DFT results

Task: estimate the optB88-vdW//rev-vdW-DF2 result for the reaction 5 MoCl4(g) + 16 SiHCl3(g) → Mo5Si3(s) + 13 SiCl4(g) + 16 HCl(g) (remark: this method missed its lab check, putting depositions too far uphill).
Answer: reaction energy (electronic) -1.41 eV, ΔG at 200 °C with each gas at 1 bar -4.60 eV, ΔG at 300 °C with each gas at 1 bar -5.21 eV and ΔG at 400 °C with each gas at 1 bar -5.83 eV

Q: What does rev-vdW-DF2 give for the reaction Ru(dmbd)(CO)3(g) → Ru(s) + dmbd(g) + 3 CO(g) (dmbd: 2,3-dimethylbutadiene) (remark: this method missed its lab check, putting depositions too far uphill)?
A: The reaction energy (electronic) is 2.86 eV, the ΔG at 200 °C with each gas at 1 bar is 0.55 eV, the ΔG at 300 °C with each gas at 1 bar is 0.10 eV and the ΔG at 400 °C with each gas at 1 bar is -0.33 eV.